Computed values

TiHf$_2$O$_6$ (P-3m1), at a pressure of 5 GPa; PBEsol; cell volume per atom 10.0 A^3/atom